formula, space group, system, functional, result
Co2AgCu(11-20) slab, R3m, 7.8 Å film, DFT (PBEsol), electronic DOS in a window of about ±0.2 eV centered on the Fermi energy 0.729 states/eV per atom; spin polarization P close to the Fermi level -49.53 %; highest spin magnetic moment among all atomic sites 1.858 Bohr magnetons
TaVMo8Si6, C2, "neutral silicon vacancy (next to 8 Mo and 2 Si), 32-atom cell", vdW-DF-cx, electronic DOS in a window of about ±0.4 eV centered on the Fermi energy 0.668 states/eV per atom
Na2PtI6, R-3, "free-standing 2D crystal, 1 layer", HSE06+D3(BJ), E_vac − E_CBM 4.69 eV
CoAgAl, I4mm, "(110) surface, 8.2 Å film", r2SCAN meta-GGA, avg. NN distance rNN 2.450 Å; distance between the top and bottom atomic planes of the slab 6.270 Å; shortest interatomic distance 2.288 Å
Sc5GeSe2S3, C2/m, -, DFT (PBEsol), heat of formation -1.73 eV/atom
RhPdCuAl, F-43m, "neutral palladium antisite on the copper site, 32-atom cell", DFT (PBEsol), electronic DOS in a window of about ±0.4 eV centered on the Fermi energy 0.475 states/eV per atom
LuPb2, I4/mmm, "(101) surface, 14.5 Å film", HSE06 hybrid DFT, work function φ 3.88 eV
Mg2LaZn2, I4/mmm, "(100) surface, 4.3 Å film", DFT (PBEsol), surface energy γ 0.99 J m⁻²